First-principles data

Formula; Symmetry; Functional; Result
B2 CoAl; -; PBEsol; "average DOS within approximately ±0.2 eV of the Fermi level 0.420 states/eV per atom; mean magnitude of the group velocity on the Fermi surface 3.210 10⁵ m/s; intraband plasma frequency ω_p (isotropic average) 4.021 eV; (ρλ)_avg over directions 17.12 10⁻¹⁶ Ω m²"
CaBe₂P₂; #164; PBEsol; "min. optical phonon freq. at Γ (imag. as negative) 139.7 cm^-1; average lattice thermal conductivity at 300 K 23.92 W/m·K; lattice thermal conductivity perpendicular to the c axis at 300 K 27.62 W/m·K; lattice thermal conductivity κ_L along c at 300 K 16.52 W/m·K; average κ_L at 300 K (isotopically pure) 24.60 W/m·K"